DFT results

1. Cu<sub>2</sub>Sn<sub>2</sub>AsP<sub>2</sub>Sb (space group C2): vdW-DF2 (remark: doubtful: it includes the strain energy of another functional's geometry) heat of formation 0.06 eV atom⁻¹
2. ε-Au<sub>3</sub>In: vdW-DF-cx (remark: doubtful: it includes the strain energy of another functional's geometry) heat of formation -0.13 eV atom⁻¹
3. SrCa<sub>3</sub>Zn<sub>4</sub>O<sub>8</sub> (space group Pm): vdW-DF-cx (remark: doubtful: it includes the strain energy of another functional's geometry) heat of formation -2.41 eV atom⁻¹
4. MgV<sub>4</sub>AlC<sub>2</sub> (space group P-6m2): DFT-HSE06 (remark: doubtful: it includes the strain energy of another functional's geometry) heat of formation -0.48 eV atom⁻¹
5. LiAg<sub>4</sub>Cu (space group Amm2): r2SCAN+SOC (remark: doubtful: it includes the strain energy of another functional's geometry) heat of formation 0.01 eV atom⁻¹
6. WTiO<sub>4</sub> (space group Pmc2<sub>1</sub>): OFR2 (remark: doubtful: it includes the strain energy of another functional's geometry) heat of formation -2.31 eV atom⁻¹
7. Ga<sub>7</sub>AlP<sub>4</sub>As<sub>4</sub> (space group R3m): PET-OMat-S (machine-learned potential) heat of formation -0.39 eV atom⁻¹
8. Sc<sub>6</sub>As<sub>4</sub>TeS (space group C2/m): DFT-HSE06 heat of formation -1.65 eV atom⁻¹
9. BaCu<sub>2</sub>In (space group P6<sub>3</sub>/mmc): DFT-PBEsol heat of formation -0.15 eV atom⁻¹
10. TiWN (space group I4<sub>1</sub>md): DFT (LDA) (remark: doubtful: it includes the strain energy of another functional's geometry) heat of formation -1.05 eV atom⁻¹
11. Ga<sub>4</sub>Al<sub>2</sub>N<sub>3</sub>As<sub>3</sub> (space group R3): DFT-PBEsol heat of formation -0.30 eV atom⁻¹
12. Au<sub>6</sub>InSn<sub>3</sub> (space group Cmc2<sub>1</sub>): PET-OMat-S (machine-learned potential) heat of formation -0.12 eV atom⁻¹
13. Ru<sub>2</sub>Co<sub>4</sub>PtGeSi<sub>4</sub> (space group I4mm): MACE-MPA-0 (machine-learned potential) heat of formation -0.40 eV atom⁻¹
14. Ti<sub>2</sub>Si (space group P6<sub>3</sub>/mmc): mBEEF (remark: doubtful: it includes the strain energy of another functional's geometry) heat of formation -0.59 eV atom⁻¹
15. Pb7Sn2 (space group P-31m): OFR2 heat of formation 0.02 eV atom⁻¹
16. Sr2PtZn (space group Amm2): DFT-HSE06 (remark: doubtful: it includes the strain energy of another functional's geometry) heat of formation -0.60 eV atom⁻¹
17. CaZn<sub>2</sub>GaAl (space group Imm2): DFT-HSE06 (remark: doubtful: it includes the strain energy of another functional's geometry) heat of formation -0.32 eV atom⁻¹
18. La2ZnSi (space group P21/m): MACE-MPA-0 (machine-learned potential) heat of formation -0.52 eV atom⁻¹
19. Sc3TiIr4 (space group P4/mmm): r2SCAN+SOC (remark: doubtful: it includes the strain energy of another functional's geometry) heat of formation -1.06 eV atom⁻¹
20. ZnSb2 (space group P21/c): MS-PBEl (remark: doubtful: it includes the strain energy of another functional's geometry) heat of formation 0.00 eV atom⁻¹
21. Ga<sub>3</sub>N<sub>2</sub>P (space group Cmc2<sub>1</sub>): MACE-MPA-0 (machine-learned potential) heat of formation -0.29 eV atom⁻¹
22. MgNb2Ir2 (space group P4/mbm): DFT-HSE06 (remark: doubtful: it includes the strain energy of another functional's geometry) heat of formation -0.52 eV atom⁻¹
23. Pd2S3 (space group Pmmn): MS-B86bl (remark: doubtful: it includes the strain energy of another functional's geometry) heat of formation -0.23 eV atom⁻¹
24. TaWC (space group P-3m1): DFT-PBEsol heat of formation -0.36 eV atom⁻¹